crystal & case & method & remark & result \\
\hline
(101) surface of α-cristobalite SiO$_2$ with 4.9 Q³ silanols/nm² & band of the Si-O stretch of OH bonded to Si (mixed with the torsion of OH bonded to Si; 2 modes per cell) at the reacting site after the step O-H* + Hf(NEtMe)4 → O-Hf(NEtMe)3* + HNEtMe, 1.6 nm² cell & rev-vdW-DF2 & such values missed their lab check in r2SCAN+rVV10; the product may have lower forms & intensity-weighted ⟨ν̃_harm⟩ 953 cm^-1 \\
(0001)-oriented β-Si$_3$N$_4$ with 6.0 NH$_2$ and 6.0 NH surface species per nm² & band of the antisymmetric C-H stretch of CH2 bonded to two C (one mode per cell) at the reacting site after the step N-H* + Ru(EtCp)(dmpd) → N-Ru(EtCp)* + Hdmpd (dmpd = 2,4-dimethylpentadienyl), 1.5 nm² cell & GGA-PBEsol & such values missed their lab check in r2SCAN+rVV10; the product may have lower forms & band position (harmonic approximation) 2960 cm^-1 \\